SG4 run on BiSr3O6 (R-3), Sn substituting for Bi (SnBi) (site 2 of 2), 1 in every 4 substituted (remark: doubtful: it includes the strain energy of another functional's geometry) finished: substitution energy E_sub = -0.32 eV
DFT (PBEsol) run on Ba3Si6N2O12 (P-3), C substituting for N, 1 in 4 finished: total spin magnetic moment of the cell = 1.001 Bohr magnetons, maximum atom-resolved spin moment = 0.329 Bohr magnetons
RS-DDH run on AgYNa2I6 (R3) finished: calculated widest band gap in the vicinity of the Fermi level = 5.000 eV, calculated occupied-unoccupied gap = 5.000 eV
r²SCAN+D3(BJ)+SOC run on HgP2 (Pna2_1) finished: harmonic mean of the directional hole effective masses = 0.439 m₀
DFT (PBEsol) run on perovskite YGaO3 (Pnma), (100) surface, 8.3 Å film finished: electron affinity χ = 3.53 eV
DFT (LDA) run on ordered RuCl2.5I0.5 (Amm2) finished: DOS within ~0.4 eV of E_F = 0.734 states/eV per atom
DFT (r2SCAN) run on CNAS (Ca3Al3Si2NbO14), Hg substituting for Al (HgAl), 1 in every 6 substituted finished: total spin magnetic moment of the cell = 1 Bohr magnetons, maximum atom-resolved spin moment = 0.237 Bohr magnetons
DFT (PBEsol) run on HfCa2O4(100) (Pbam), t_film = 5.7 Å finished: ionization energy = 5.09 eV
DFT (r2SCAN) run on In2RhY6 (P-62m), neutral Xe interstitial (Xe_i), periodic cell with 27 atoms finished: DOS within ~0.4 eV of E_F = 0.975 states/eV per atom
DFT (PBEsol) run on Ti5Te4(101) (I4/m), t_film = 6.9 Å finished: surface energy = 1.31 J/m2
r²SCAN+D3(BJ)+SOC run on ordered SnS1.25Se0.25Te0.5 (Pm), O substituting for S (OS) (site 3 of 5), 1 in every 10 substituted finished: DOS within ~0.4 eV of E_F = 0.198 states/eV per atom
hybrid DFT (HSE06) run on Zr3Ge (P1) finished: DOS within ~0.4 eV of E_F = 0.745 states/eV per atom